Computed values

We ran r²SCAN on Ga4Te3Se3 in P1 (at p = 2 GPa) (remark: without LO-TO splitting) and found that its highest zone-center phonon is 280 cm-1.
We ran HSE on Ge3Si3C2 in Pmm2 (at p = 3 GPa) and found that its volume is 15.4 Å³/atom.
We ran r²SCAN on MgInBr2Cl in P4/mmm (under uniaxial strain of +1% in the [110] direction) and found that its energy relative to the unstrained cell is 0.340 meV/atom and its uniaxial stress, positive in tension is 0.392 GPa.
We ran rev-vdW-DF2 on CaAl2Te4 in I422 and found that its bulk modulus is 30 GPa.
We ran SOGGA on KNaZn2As2 in P-3m1 and found that its elastic Debye temperature is 293.4 K.
When RhPd in I4_1/amd is calculated with r²SCAN+D3(BJ), the density of states within about 0.2 eV of the Fermi level is 1.605 states/eV per atom and the mean Fermi velocity is 3.187 10⁵ m/s.
We ran r²SCAN+SOC on PdPtH6 in R-3 and found that its density of states within about 0.2 eV of the Fermi level is 0.128 states/eV per atom.
We ran GGA-PBEsol on MgY2N in P63/mmc and found that its formation energy is -0.89 eV/atom.
When LiCaBr3 in R3c is calculated with rev-vdW-DF2, the volume is 27.8 Å³/atom.
We ran GGA-PBEsol on KCdSbBrCl5 in P1 and found that its volume is 31.3 Å³/atom.
We ran GGA-PBEsol on LiSc2TaO6 in R3 (remark: without LO-TO splitting) and found that its highest zone-center phonon is 734 cm-1.
We ran PBEsol0 on CuInAl3GaO8 in R3m and found that its theoretical smallest direct gap is 2.301 eV.
We ran DFT-LDA on BaLuO6Br in P312 and found that its electron effective mass is 0.60 m_e.
We ran HSE on MoCo2 in Cmcm (remark: doubtful: a missing or small moment may come from starting with too little spin, or none) and found that its formation energy is 0.63 eV/atom.
When Ga5Al3TeSe7 in P3m1 (-2.25% biaxial strain in the (0001) plane, other dimensions held) is calculated with HSE06+D3(BJ), the theoretical band gap is 0.61 eV.
When Mg3BN3 in P6_3/m is calculated with PET-OMat-S (machine-learned potential), the formation energy is -0.89 eV/atom.
We ran PET-OMAD-S (machine-learned potential) on Ba2PCl in R-3m and found that its bulk modulus is 29 GPa.
We ran GGA-PBEsol on GaAlAsBi in P3m1 and found that its bulk modulus is 54 GPa.
We ran r²SCAN on WVTe4 in R3m and found that its magnetic moment is 0.17 μB/atom.
When Nb6AlBi in Pm-3 (in the unit cell of Nb6InBi) is calculated with vdW-DF3-opt1, the density of states within about 0.2 eV of the Fermi level is 1.344 states/eV per atom.
When Na2PbSnCl6 in R3 is calculated with vdW-DF2 (remark: doubtful), the electron effective mass is 1.48 m_e.
We ran SevenNet-l3i5 (machine-learned potential) on Hf4ZnSnN2 in P-6m2 (remark: without LO-TO splitting) and found that its highest zone-center phonon is 461 cm-1.
We ran GGA-PBEsol on InAlSb2 in P-4m2 and found that its volume is 31.9 Å³/atom.
We ran r²SCAN on Sc4Ag4Al3Ga in Imm2 and found that its volume is 18.7 Å³/atom.